DFT results

Crystal  Space group  System  Method  Remark  Result
NaLiNi2O4  Imma  -  PBE+U  -  lattice constant a 5.887 Å; lattice constant b 6.073 Å; lattice constant c 8.383 Å
tetragonal Hf2MoN4Ti  P4mm, tetragonal  at 3 GPa  DFT (r2SCAN)  -  density of states within about 0.2 eV of the Fermi level 0.463 states/eV per atom
KYSn2O6  P4/mmm  -  WC  doubtful: it includes the strain energy of another functional's geometry  formation energy -2.06 eV per atom
LaNi3B2  P6/mmm  on the lattice of LaRh3B2  DFT (PBEsol)  -  magnetic moment 0.00 μB per atom